Computed values

When the CoNiSi4(11-20) surface [R-3m] (d_slab = 7.5 Å) is calculated with SevenNet-0 (machine-learned potential), the surface energy is 1.0 J/m².

When the MgCd4Se2Te3(100) surface [I-4m2] (d_slab = 4.5 Å) is calculated with r2SCAN (remark: doubtful: it includes the strain energy of another functional's geometry), the surface energy is 0.3 J/m².

We ran LAK on the GaAlP2(11-20) surface [R3m] (d_slab = 5.8 Å) (remark: doubtful: it includes the strain energy of another functional's geometry) and found that its surface energy is 1.1 J/m².

When the KLaHf2O6(100) surface [Imm2] (d_slab = 8.8 Å) is calculated with PBEsol (remark: doubtful: it includes the strain energy of another functional's geometry), the surface energy is 1.4 J/m².

Experiment gives Cd (phase not stated) a mean surface energy of 0.675 J/m² (563 to 573 K). When the (101) surface of Cd [I4/mmm] (13.9 Å film) is calculated with PBEsol, the surface energy is 0.7 J/m².

We ran PBE on the (100) surface of PdNiGe2 [Pmn21] (7.0 Å film) (remark: doubtful: it includes the strain energy of another functional's geometry) and found that its surface energy is 1.2 J/m².

We ran PBE on the Cd3SSeTe(11-20) surface [P3m1] (d_slab = 8.8 Å) and found that its surface energy is 0.2 J/m².

We ran PBE on the K2BrI(110) surface [P4/mmm] (d_slab = 5.9 Å) and found that its surface energy is 0.1 J/m².

When the α-magnesium dihydride(001) surface (d_slab = 4.5 Å) is calculated with r2SCAN, the surface energy is 0.9 J/m².

When the (0001) surface of Fe3Co2 [R-3m] (8.2 Å film) is calculated with LDA, the surface energy is 3.6 J/m².

When the (010) surface of HfZrN2 [C2/m] (6.5 Å film) is calculated with revPBE (remark: doubtful: it includes the strain energy of another functional's geometry), the surface energy is 2.7 J/m².

When the MoGeSi(110) surface [I4mm] (d_slab = 9.2 Å) is calculated with rev-vdW-DF2 (remark: doubtful: it includes the strain energy of another functional's geometry), the surface energy is 2.1 J/m².

Experiment gives Bi (phase not stated) a mean surface energy of 0.55 J/m² (523 K, approximate value). When the elemental bismuth-I(11-20) surface (d_slab = 6.9 Å) is calculated with PBE, the surface energy is 0.4 J/m².

We ran SevenNet-l3i5 (machine-learned potential) on the (100) surface of HfO2 [Pca21] (7.8 Å film) and found that its surface energy is 1.1 J/m².

We ran PBEsol on the (001) surface of yttrium orthoniobate (YNbO4) [P2/c] (d_slab = 5.3 Å) (remark: doubtful: the cells may differ in a second way, such as a distortion that only some of them made, so their differences needn't come from the stated change) and found that its surface energy is 0.9 J/m².

We ran r2SCAN on the (110) surface of cubic BAs [F-43m] (11.8 Å film) and found that its surface energy is 1.6 J/m².

We ran PBE on the TaNbC2(11-20) surface [P-6m2] (d_slab = 9.3 Å) and found that its surface energy is 2.2 J/m².

When the (10-10) surface of Pd2Si [P-62m] (16.8 Å film) is calculated with SevenNet-0 (machine-learned potential), the surface energy is 1.0 J/m².

When the (001) surface of Ti3GaAl2 [P2/m] (20.8 Å film) is calculated with MACE-MPA-0 (machine-learned potential), the surface energy is 1.6 J/m².

When the PdPtTe2(11-20) surface [R3m] (d_slab = 6.0 Å) is calculated with PBEsol, the surface energy is 0.6 J/m².

When the Mn2RuPtP2(100) surface [Pmn21] (d_slab = 5.4 Å) is calculated with PET-OMat-S (machine-learned potential), the surface energy is 1.5 J/m².

We ran LDA on the (110) surface of tetra-auricupride (AuCu) (d_slab = 4.0 Å) (remark: doubtful: it includes the strain energy of another functional's geometry) and found that its surface energy is 1.6 J/m².

We ran PBE on the rock-salt hafnium(III) nitride(001) surface [Fm-3m] (d_slab = 9.1 Å) and found that its surface energy is 1.6 J/m².

We ran MACE-MPA-0 (machine-learned potential) on the CuPt-ordered In2AsSb(11-20) surface (d_slab = 9.1 Å) and found that its surface energy is 0.4 J/m².